| crystal | case | method | remark | z(O) − z(top atoms of clean surface) [Å] | shortest O–Si distance [Å] | shortest O–Ni distance [Å] | shortest distance from this oxygen atom to another oxygen atom of the layer [Å] | atoms-in-molecules (AIM) charge of oxygen [e] |
|---|---|---|---|---|---|---|---|---|
| atomic O on the Ni-terminated δ-Ni2Si(100) surface | axes b < a < c, the most weakly bound atom of an adsorbed layer of 9.6 O atoms/nm² (5 per cell), with the others left on the surface, most stable site | rev-vdW-DF2 | metastable, as a structure with another adatom moved lies lower | 0.71 | 1.61 | 1.86 | 2.62 | -1.23 |